DFT results

transition-state theory with Eckart tunneling on PBE0-D3(BJ)//ωB97X-D3(BJ) gives the gas-phase reaction WF6 + SiH(NH2)3 → WHF5 + SiF(NH2)3 (second reactant: a molecular model of a hydride on nitride; surface modeled: silicon nitride) (remark: not checked against measurements; part of the path wasn't followed, so the barrier may be higher) a log10(k∞/cm³ molecule⁻¹ s⁻¹) at 100 °C of -21.8, a log10(k∞/cm³ molecule⁻¹ s⁻¹) at 200 °C of -20.3, a log10(k∞/cm³ molecule⁻¹ s⁻¹) at 300 °C of -19.4 and a log10(k∞/cm³ molecule⁻¹ s⁻¹) at 400 °C of -18.7.
PBEsol on r2SCAN+rVV10 geometries gives a free-standing (10-10) film of 12 cation layers cut from α (corundum, R-3c) Al2O3 (indexed on a 4.8 × 4.8 × 13.0 Å cell, with 3 × (O replaced by 2 F) on each face per 62 Å² cell) (remark: not checked against measurements) a surface energy per unit area (mean of both faces, relative to the crystal and free HF and H2O at 0 K) of 0.49 J m-2, an energy relative to the bulk α (corundum, R-3c) phase and free HF and H2O at 0 K of 78.4 meV per cation, an E_sub per substitution of 2 F for one O on the pristine slab, using HF and producing H2O (negative when energetically favoured) of -2.314 eV and an absolute vacuum-level difference between the two surfaces of 0.01 eV.
r2SCAN predicts that an In atom (bonded to 5 O and 1 H; to 6 O without the defect; 2.10 Å from the defect) at an O vacancy holding two H (charge 0; as two H on metals; the missing O was bonded to 2 In and 1 Zn; nearest metals Zn at 1.9 Å, In at 2.0 Å, In at 2.1 Å, In at 3.1 Å and In at 3.4 Å) in amorphous In-Zn-O with In:Zn = 1:1 (remark: such values missed their lab check, which had only other elements; a learned potential made the glass; includes a lasting rearrangement of the glass; the sign means little, as η is near 1) has a ¹¹⁵In quadrupolar coupling constant C_Q of -314 MHz and an asymmetry ηQ of the quadrupole coupling tensor of 0.93.
ωB97M(2)//PBE0-D3(BJ) predicts that the gas-phase reaction Pb(OEt)2 → Pb(OH)(OEt) + C2H4 (remark: not checked against measurements) has a single-step barrier height in enthalpy at 298 K of 253.3 kJ/mol.
r2SCAN gives the fluorine–fluorine complex (F(N)–F(N)) in alpha-GaN (charge +2, atom: F with 3 Ga at 2.03 to 2.11 Å, 1 N at 2.51 Å and 1 F at 2.53 Å, part of the defect) a ground-state Bader charge of F of -0.83 e.
r2SCAN gives the germanium–hydrogen complex (Ge(Si)–H(i)) in α-quartz SiO2 (P3221, trigonal) (charge -1, C1 symmetry, local vibrational mode: the highest of 2, mainly a stretch of O-H) (remark: the structure may be metastable in r2SCAN; rough, as the stretch pulls hard on its neighbours) a H→D isotope shift of the defect's harmonic vibrational frequency of -891.4 1/cm, a harmonic isotopic frequency ratio ω_H/ωD (D substituted for the H atom of the defect) of 1.370 and a Δω_harm (¹⁶O → ¹⁸O at an O site 0.98 Å from the defect H) of -11.4 1/cm.
PBEsol on rescaled r2SCAN geometries predicts that an additional O atom in a-Ti37Al27C36 (in one cell, at the most stable site, with nearby atoms Al 1.78, Al 1.79, Ti 1.99 Å away, without zero-point energy) (remark: not checked against measurements; a learned potential made the glass) has a solution energy per atom at the most stable site relative to triplet O2 gas of -4.13 eV.
RPBE//r2SCAN+rVV10 predicts that the reaction Ge-H* + BCl3 → Ge-BCl2* + HCl (ligand exchange on a hydrogen-ended surface) on Ge(100) (2×1) surface with two H per dimer, one on each dimer atom (A = 1.28 nm² per surface cell) (remark: not checked against measurements) has an adsorption energy before reaction, E(adsorbed) − E(separated) of 0.49 eV, a reaction energy ΔE, separated reactants → separated products of 0.74 eV, a reaction energy excluding product desorption (separated reactants to adsorbed products) of 0.90 eV and an E_des (product) of -0.15 eV.
HSE06 gives an yttrium substitutional on hafnium (Y(Hf)) in hafnon (HfSiO4) (remark: a lower state may be missing; the host's gap may be too narrow; not checked against measurements) an ε(+/-) − Ev of 0.38 eV and an Ec − ε(+/-) of 6.84 eV.
r2SCAN gives a chromium substitutional on magnesium (Cr(Mg)) in B1 MgO (lowest-energy configuration for each charge state) (remark: the supercell may bias an open shell's anisotropy; not checked against measurements) a (dE_f/dε_∥)_min over orientations, (001) biaxial strain, tension positive, q = 0 of -82 meV/%, a largest (most positive or least negative) strain derivative of the formation energy among defect orientations, (001) biaxial tension, q = 0 of 36 meV/%, a strain derivative of the defect formation energy for uniaxial stress along [110] (tensile strain positive), charge state 0, minimum over defect orientations of -39 meV/% and a strain derivative of the defect formation energy for uniaxial stress along [110] (tensile strain positive), charge state 0, maximum over defect orientations of 17 meV/%.
rev-vdW-DF2 predicts that an adlayer of atomic Si on Si-terminated MnP-type RhSi(011) (axes b < a < c) (in-plane cell area 1.58 nm²) (remark: not checked against measurements) has an E_f per adsorbate at 0.6 nm⁻² (average, referenced to SiH4(g) and H2(g)) of -0.57 eV, an E_f per adsorbate at 2.5 nm⁻² (average, referenced to SiH4(g) and H2(g)) of -0.51 eV, an E_f per adsorbate at 7.6 nm⁻² (average, referenced to SiH4(g) and H2(g)) of -0.37 eV, an E_f per adsorbate at 10.1 nm⁻² (average, referenced to SiH4(g) and H2(g)) of -0.37 eV, an E_f per adsorbate at 12.6 nm⁻² (average, referenced to SiH4(g) and H2(g)) of -0.36 eV and an E_f per adsorbate at 15.2 nm⁻² (average, referenced to SiH4(g) and H2(g)) of -0.31 eV.
HSE06 gives the vacancy V_Se in free-standing ML 2H-WSe2 (2% tensile biaxial strain) a stable charge state at midgap Fermi level of 0.00 e, a highest stable charge state of 0.00 e and a lower limit of the stable charge-state range of -1 e.
HSE06 gives interstitial hydrogen near the HfO2/Si(001) heterointerface (0.3 Å into the Si from interface 1, the upper (001) face of Si against HfO2, bonded to 1 O at charge +1, bonded to 2 Hf at charge -1) (remark: one site in one model; its depth differs with its charge) a net spin magnetic moment in charge state +1 of 0.00 Bohr magnetons, a minimum bond length at the H atom (H–O bond), charge state +1 of 0.961 angstrom and an IAO partial charge on H (charge state +1) of 0.38 e.
r2SCAN + Landauer transport gives the bcc Mo(001) / 6.7 O atoms per nm² / bcc Mo(001) junction (listed from the bottom up, close-packed rows parallel) (remark: this method missed its lab check on sharp joins of pure metals; an idealized interface; it has moments that may be an artifact) a specific resistance of 0.505 fΩ m², a mean electron reflectance of 38.6 % and a Landauer–Büttiker conductance per unit area of 0.7634 ×10¹⁵ S/m².
RPBE//rev-vdW-DF2 predicts that the reaction CH3CHNCH3* → CH3CNCH3* + H* on Al-terminated RuAl(100) has a barrier height from the adsorbed reactant to the transition state of 0.35 eV and a transition-state energy relative to the gas-phase reactant of -0.17 eV.
RPBE predicts that diffusion of Ga along the Σ9 (221)[1-10] symmetric tilt grain boundary of fcc Au (remark: the same calculation in r2SCAN missed its lab check) has a relative stability of substitutional Ga (energy above the lowest-energy Ga state there) of 0.00 eV, an excess energy of the Ga_Au–V_Au defect complex over the most favorable Ga state there of 0.22 eV and an excess energy of interstitial or interstitialcy Ga over the most favorable Ga state there of 0.16 eV.